Crystal	Method	Remark	Result
a single Bi adatom on Mg(0001)	transition-state theory on PBEsol with r2SCAN+rVV10's prefactor	the same calculation in r2SCAN+rVV10 missed its lab check on barriers	per-path rate constant for hopping in the lowest-barrier direction at 25 °C 2.8e+10 s⁻¹; per-path rate constant for hopping in the lowest-barrier direction at 100 °C 6e+10 s⁻¹
lone Zn ad-atom on Pd(111)	transition-state theory on RPBE with PBEsol's prefactor	the same calculation in r2SCAN+rVV10 missed its lab check on barriers; the slab's magnetism may be an artefact	per-path rate constant for hopping in the lowest-barrier direction at 25 °C 3.4e+10 s⁻¹; per-path rate constant for hopping in the lowest-barrier direction at 100 °C 8e+10 s⁻¹
one adsorbed Co atom on a (0001)-oriented Ru substrate compressed by 1.5% along both in-plane directions	transition-state theory on PBEsol with r2SCAN+rVV10's prefactor	not checked against measurements	per-path rate constant for hopping in the lowest-barrier direction at 25 °C 3.4e+07 s⁻¹; per-path rate constant for hopping in the lowest-barrier direction at 100 °C 3.2e+08 s⁻¹; per-path rate constant for hopping in the lowest-barrier direction at 250 °C 4.2e+09 s⁻¹; per-path rate constant for hopping in the lowest-barrier direction at 400 °C 1.7e+10 s⁻¹
one adsorbed Ti atom on a (111)-oriented Ir substrate compressed by 1.5% along both in-plane directions	transition-state theory on RPBE with r2SCAN+rVV10's prefactor	not checked against measurements	per-path rate constant for hopping in the lowest-barrier direction at 25 °C 2.5e+06 s⁻¹; per-path rate constant for hopping in the lowest-barrier direction at 100 °C 4.3e+07 s⁻¹; per-path rate constant for hopping in the lowest-barrier direction at 250 °C 1.1e+09 s⁻¹; per-path rate constant for hopping in the lowest-barrier direction at 400 °C 6.7e+09 s⁻¹
single adatom of Pt on a one-layer-thick WS$_2$ sheet	transition-state theory on r2SCAN+rVV10	this method missed its lab check on barriers	per-path rate constant for hopping in the lowest-barrier direction at 25 °C 1800 s⁻¹; per-path rate constant for hopping in the lowest-barrier direction at 100 °C 150000 s⁻¹; per-path rate constant for hopping in the lowest-barrier direction at 250 °C 2.2e+07 s⁻¹; per-path rate constant for hopping in the lowest-barrier direction at 400 °C 3.6e+08 s⁻¹
single Ru adatom on 1.5% biaxially tensile-strained Ni(111)	transition-state theory on RPBE	not checked against measurements; only a scale, as the barrier is under 3 kT	per-path rate constant for hopping in the lowest-barrier direction at 100 °C 1.4e+11 s⁻¹; per-path rate constant for hopping in the lowest-barrier direction at 250 °C 3.1e+11 s⁻¹; per-path rate constant for hopping in the lowest-barrier direction at 400 °C 4.8e+11 s⁻¹
a single Co adatom on bare NiAl(110)	transition-state theory on RPBE with r2SCAN+rVV10's prefactor	the same calculation in r2SCAN+rVV10 missed its lab check on barriers	per-path rate constant for hopping in the lowest-barrier direction at 25 °C 150000 s⁻¹; per-path rate constant for hopping in the lowest-barrier direction at 100 °C 4.6e+06 s⁻¹; per-path rate constant for hopping in the lowest-barrier direction at 250 °C 2.2e+08 s⁻¹; per-path rate constant for hopping in the lowest-barrier direction at 400 °C 1.9e+09 s⁻¹
single adatom of Pd on a one-layer-thick MoSe$_2$ sheet	transition-state theory on rev-vdW-DF2 with r2SCAN+rVV10's prefactor	the same calculation in r2SCAN+rVV10 missed its lab check on barriers	per-path rate constant for hopping in the lowest-barrier direction at 25 °C 3.3e+06 s⁻¹; per-path rate constant for hopping in the lowest-barrier direction at 100 °C 5.6e+07 s⁻¹; per-path rate constant for hopping in the lowest-barrier direction at 250 °C 1.5e+09 s⁻¹; per-path rate constant for hopping in the lowest-barrier direction at 400 °C 8.8e+09 s⁻¹
individual Al ad-atom on Al(111) whose topmost layer has one in four atoms replaced by Co	transition-state theory on PBEsol	not checked against measurements; a lower route may have been missed; the adatom is partly embedded, or the surface buckles under it; probably depends on the cell's size; the clean slab's structure differs between functionals; the added element's arrangement is assumed; the prefactor is assumed, and may be tenfold off	per-path rate constant for hopping in the lowest-barrier direction at 25 °C 1.4e-12 s⁻¹; per-path rate constant for hopping in the lowest-barrier direction at 100 °C 1.3e-07 s⁻¹; per-path rate constant for hopping in the lowest-barrier direction at 250 °C 0.058 s⁻¹; per-path rate constant for hopping in the lowest-barrier direction at 400 °C 80 s⁻¹
one Sn adatom on unpassivated Si(100) with buckled Si–Si dimers in a p(2×2) arrangement	transition-state theory on PBEsol with r2SCAN+rVV10's prefactor	the same calculation in r2SCAN+rVV10 missed its lab check on barriers; assumes that the spin changes freely along the path	per-path rate constant for hopping in the lowest-barrier direction at 25 °C 7300 s⁻¹; per-path rate constant for hopping in the lowest-barrier direction at 100 °C 380000 s⁻¹; per-path rate constant for hopping in the lowest-barrier direction at 250 °C 3.4e+07 s⁻¹; per-path rate constant for hopping in the lowest-barrier direction at 400 °C 4e+08 s⁻¹
lone Os ad-atom on Rh(110)	transition-state theory on RPBE with PBEsol's prefactor	the same calculation in r2SCAN+rVV10 missed its lab check on barriers; functionals disagree on its spin	per-path rate constant for hopping in the lowest-barrier direction at 25 °C 120 s⁻¹; per-path rate constant for hopping in the lowest-barrier direction at 100 °C 13000 s⁻¹; per-path rate constant for hopping in the lowest-barrier direction at 250 °C 2.7e+06 s⁻¹; per-path rate constant for hopping in the lowest-barrier direction at 400 °C 5.1e+07 s⁻¹
lone Ag ad-atom on Os(0001)	transition-state theory on r2SCAN+rVV10	this method missed its lab check on barriers	per-path rate constant for hopping in the lowest-barrier direction at 25 °C 4e+10 s⁻¹
a single Co adatom on Cu(111) with Mn in a quarter of its top layer	transition-state theory on r2SCAN+rVV10 with PBEsol's prefactor	not checked against measurements; the added element's arrangement is assumed	per-path rate constant for hopping in the lowest-barrier direction at 25 °C 1.2e+06 s⁻¹; per-path rate constant for hopping in the lowest-barrier direction at 100 °C 2.4e+07 s⁻¹; per-path rate constant for hopping in the lowest-barrier direction at 250 °C 7e+08 s⁻¹; per-path rate constant for hopping in the lowest-barrier direction at 400 °C 4.6e+09 s⁻¹
single C atom adsorbed on monolayer hexagonal BN	transition-state theory on r2SCAN+rVV10	this method missed its lab check on barriers; the adatom is metastable, as it's lower once it enters or rearranges the surface; assumes that the spin changes freely along the path	per-path rate constant for hopping in the lowest-barrier direction at 25 °C 2.1 s⁻¹; per-path rate constant for hopping in the lowest-barrier direction at 100 °C 610 s⁻¹; per-path rate constant for hopping in the lowest-barrier direction at 250 °C 390000 s⁻¹; per-path rate constant for hopping in the lowest-barrier direction at 400 °C 1.4e+07 s⁻¹
a single Bi adatom on monolayer MoTe2	transition-state theory on PBEsol with r2SCAN+rVV10's prefactor	the same calculation in r2SCAN+rVV10 missed its lab check on barriers; a closer site of lower spin may have been missed; only a scale, as the barrier is under 3 kT	per-path rate constant for hopping in the lowest-barrier direction at 250 °C 6.6e+10 s⁻¹; per-path rate constant for hopping in the lowest-barrier direction at 400 °C 1.1e+11 s⁻¹
a single Mn adatom on Ti(0001) under 1.5% of biaxial compression	transition-state theory on PBEsol	not checked against measurements; the adatom is metastable, as it's lower once it enters or rearranges the surface; a lower route may have been missed; the program warned about an electronic state; functionals disagree on its spin	per-path rate constant for hopping in the lowest-barrier direction at 25 °C 4.1e+10 s⁻¹; per-path rate constant for hopping in the lowest-barrier direction at 100 °C 1.1e+11 s⁻¹
lone Ga ad-atom on Hf(0001)	transition-state theory on PBEsol	the same calculation in r2SCAN+rVV10 missed its lab check on barriers	per-path rate constant for hopping in the lowest-barrier direction at 25 °C 2.1e+08 s⁻¹; per-path rate constant for hopping in the lowest-barrier direction at 100 °C 1.5e+09 s⁻¹; per-path rate constant for hopping in the lowest-barrier direction at 250 °C 1.4e+10 s⁻¹; per-path rate constant for hopping in the lowest-barrier direction at 400 °C 4.8e+10 s⁻¹
single Ru adatom on 1.5% biaxially tensile-strained Au(111)	transition-state theory on RPBE with r2SCAN+rVV10's prefactor	not checked against measurements	per-path rate constant for hopping in the lowest-barrier direction at 25 °C 8.4e+10 s⁻¹
lone Zn adatom on an octahedrally coordinated (1T) HfS$_2$ monolayer	transition-state theory on rev-vdW-DF2	the same calculation in r2SCAN+rVV10 missed its lab check on barriers; the prefactor is assumed, and may be tenfold off; only a scale, as the barrier is under 3 kT	per-path rate constant for hopping in the lowest-barrier direction at 25 °C 2e+12 s⁻¹; per-path rate constant for hopping in the lowest-barrier direction at 100 °C 3.2e+12 s⁻¹; per-path rate constant for hopping in the lowest-barrier direction at 250 °C 5.7e+12 s⁻¹; per-path rate constant for hopping in the lowest-barrier direction at 400 °C 8.5e+12 s⁻¹
one Au adatom on a θ-TaN(0001) slab whose next N layer is wholly NH	transition-state theory on r2SCAN+rVV10 with rev-vdW-DF2's prefactor	this method missed its lab check on barriers; the program warned about an electronic state; the slab's magnetism may be an artefact; an idealized termination; only a scale, as the barrier is under 3 kT	per-path rate constant for hopping in the lowest-barrier direction at 25 °C 2.8e+11 s⁻¹; per-path rate constant for hopping in the lowest-barrier direction at 100 °C 3.2e+11 s⁻¹; per-path rate constant for hopping in the lowest-barrier direction at 250 °C 3.6e+11 s⁻¹; per-path rate constant for hopping in the lowest-barrier direction at 400 °C 3.9e+11 s⁻¹
lone Sb adatom on an octahedrally coordinated (1T) PtS$_2$ monolayer	transition-state theory on rev-vdW-DF2	the same calculation in r2SCAN+rVV10 missed its lab check on barriers; functionals disagree on its spin; the prefactor is assumed, and may be tenfold off; only a scale, as the barrier is under 3 kT	per-path rate constant for hopping in the lowest-barrier direction at 25 °C 2.3e+12 s⁻¹; per-path rate constant for hopping in the lowest-barrier direction at 100 °C 3.6e+12 s⁻¹; per-path rate constant for hopping in the lowest-barrier direction at 250 °C 6.3e+12 s⁻¹; per-path rate constant for hopping in the lowest-barrier direction at 400 °C 9.1e+12 s⁻¹
Mn adatom on graphene, biaxial tensile strain ε = 1.5%, single-adatom limit	transition-state theory on rev-vdW-DF2 with r2SCAN+rVV10's prefactor	the same calculation in r2SCAN+rVV10 missed its lab check on barriers; only a scale, as the barrier is under 3 kT	per-path rate constant for hopping in the lowest-barrier direction at 25 °C 4.5e+11 s⁻¹; per-path rate constant for hopping in the lowest-barrier direction at 100 °C 6.8e+11 s⁻¹; per-path rate constant for hopping in the lowest-barrier direction at 250 °C 1.1e+12 s⁻¹; per-path rate constant for hopping in the lowest-barrier direction at 400 °C 1.4e+12 s⁻¹
a single Ga adatom on monolayer 1T-PtSe2	transition-state theory on rev-vdW-DF2 with r2SCAN+rVV10's prefactor	the same calculation in r2SCAN+rVV10 missed its lab check on barriers	per-path rate constant for hopping in the lowest-barrier direction at 25 °C 1e+09 s⁻¹; per-path rate constant for hopping in the lowest-barrier direction at 100 °C 4.8e+09 s⁻¹; per-path rate constant for hopping in the lowest-barrier direction at 250 °C 2.9e+10 s⁻¹; per-path rate constant for hopping in the lowest-barrier direction at 400 °C 7.8e+10 s⁻¹
Hf/AlN(10$\bar{1}$0) (single adatom, bare surface)	transition-state theory on r2SCAN+rVV10	this method missed its lab check on barriers; the adatom is metastable, as it's lower once it enters or rearranges the surface; assumes that the spin changes freely along the path	per-path rate constant for hopping in the lowest-barrier direction at 25 °C 4.4e-06 s⁻¹; per-path rate constant for hopping in the lowest-barrier direction at 100 °C 0.020 s⁻¹; per-path rate constant for hopping in the lowest-barrier direction at 250 °C 290 s⁻¹; per-path rate constant for hopping in the lowest-barrier direction at 400 °C 60000 s⁻¹
Al/GaAs(110) (single adatom, bare surface)	transition-state theory on r2SCAN+rVV10	this method missed its lab check on barriers	per-path rate constant for hopping in the lowest-barrier direction at 25 °C 7.6e+08 s⁻¹; per-path rate constant for hopping in the lowest-barrier direction at 100 °C 4.1e+09 s⁻¹; per-path rate constant for hopping in the lowest-barrier direction at 250 °C 2.8e+10 s⁻¹; per-path rate constant for hopping in the lowest-barrier direction at 400 °C 8.1e+10 s⁻¹
lone Ge ad-atom on Fe(100)	transition-state theory on r2SCAN+rVV10 with RPBE's prefactor	this method missed its lab check on barriers	per-path rate constant for hopping in the lowest-barrier direction at 25 °C 1.2e-09 s⁻¹; per-path rate constant for hopping in the lowest-barrier direction at 100 °C 2.5e-05 s⁻¹; per-path rate constant for hopping in the lowest-barrier direction at 250 °C 2.0 s⁻¹; per-path rate constant for hopping in the lowest-barrier direction at 400 °C 1100 s⁻¹
adsorbed V monomer on the clean (001) surface of beta-Mo$_2$N	transition-state theory on r2SCAN+rVV10 with rev-vdW-DF2's prefactor	this method missed its lab check on barriers; the slab's magnetism may be an artefact	per-path rate constant for hopping in the lowest-barrier direction at 25 °C 13000 s⁻¹; per-path rate constant for hopping in the lowest-barrier direction at 100 °C 660000 s⁻¹; per-path rate constant for hopping in the lowest-barrier direction at 250 °C 5.7e+07 s⁻¹; per-path rate constant for hopping in the lowest-barrier direction at 400 °C 6.9e+08 s⁻¹
a single Ag adatom on monolayer MoS2 under 1.5% of biaxial tension	transition-state theory on PBEsol with r2SCAN+rVV10's prefactor	the same calculation in r2SCAN+rVV10 missed its lab check on barriers	per-path rate constant for hopping in the lowest-barrier direction at 25 °C 4.3e+10 s⁻¹
lone Zn adatom on an octahedrally coordinated (1T) ZrS$_2$ monolayer	transition-state theory on HSE06//r2SCAN+rVV10 with r2SCAN+rVV10's prefactor	the same calculation in r2SCAN+rVV10 missed its lab check on barriers; the program warned about an electronic state; may depend on the cell and k-mesh	per-path rate constant for hopping in the lowest-barrier direction at 25 °C 1.9e+11 s⁻¹; per-path rate constant for hopping in the lowest-barrier direction at 100 °C 4.1e+11 s⁻¹
H/TaC(100) (single adatom, bare surface)	transition-state theory on r2SCAN+rVV10	this method missed its lab check on barriers	per-path rate constant for hopping in the lowest-barrier direction at 25 °C 3.5 s⁻¹; per-path rate constant for hopping in the lowest-barrier direction at 100 °C 1100 s⁻¹; per-path rate constant for hopping in the lowest-barrier direction at 250 °C 850000 s⁻¹; per-path rate constant for hopping in the lowest-barrier direction at 400 °C 3.4e+07 s⁻¹
a single Cl adatom on bare wurtzite ZnO(10-10)	transition-state theory on PBEsol with r2SCAN+rVV10's prefactor	the same calculation in r2SCAN+rVV10 missed its lab check on barriers	per-path rate constant for hopping in the lowest-barrier direction at 25 °C 1e+08 s⁻¹; per-path rate constant for hopping in the lowest-barrier direction at 100 °C 9.1e+08 s⁻¹; per-path rate constant for hopping in the lowest-barrier direction at 250 °C 1.1e+10 s⁻¹; per-path rate constant for hopping in the lowest-barrier direction at 400 °C 4.3e+10 s⁻¹
single adatom of Al on a one-layer-thick WSe$_2$ sheet	transition-state theory on rev-vdW-DF2 with r2SCAN+rVV10's prefactor	the same calculation in r2SCAN+rVV10 missed its lab check on barriers; the program warned about an electronic state; only a scale, as the barrier is under 3 kT	per-path rate constant for hopping in the lowest-barrier direction at 400 °C 2e+11 s⁻¹